DFT results

Crystal  Method  Remark  Diffusion activation energy along [310], including any defect formation [eV]  Diffusion activation energy along [-130], including any defect formation [eV]  Activation energy in the easiest direction minus the bulk value [eV]  ΔQ + E_seg for the direction of lowest activation energy, with ΔQ = Q_gb − Q_bulk [eV]
oxygen diffusion along the (001) Σ5 twist boundary in fcc Cu  RPBE  the same calculation in r2SCAN missed its lab check  0.22  0.21  -0.25  -0.97